crystal & space group & functional & mean atomic volume [Å^3/atom] \\
\hline
V$_4$MoS$_8$ & P6$_3$/mmc & r2SCAN & 17 \\
La8Zn2Al & C2/m & r2SCAN & 32 \\
Na17Al5O16 & Cm & r2SCAN & 13 \\
TiNiZn$_3$ & Pm-3m & r2SCAN & 14 \\
Pd$_2$AuSb & Fm-3m & r2SCAN & 17 \\
TaMo$_2$Fe$_9$ & R-3m & r2SCAN & 13 \\
BaMgAu2Ga2 & P-3m1 & r2SCAN & 23 \\
LaCuON & P4/nmm & r2SCAN & 14 \\
CaMgPd$_2$ & P4/mmm & r2SCAN & 19 \\
V$_6$MoRh$_5$ & P2/m & r2SCAN & 14 \\
Y$_2$PtAg & P2$_1$/m & r2SCAN & 23 \\
CmTaO$_4$ & P2/c & r2SCAN & 13 \\
Rb$_2$FeBr$_4$ & P-1 & r2SCAN+U+rVV10 & 35 \\
ZnSn2As3 & Cc & r2SCAN+rVV10 & 27 \\
CuZnAs & P63mc & r2SCAN & 18 \\
CsNaHgCl$_4$ & P2$_1$/m & r2SCAN+rVV10 & 30 \\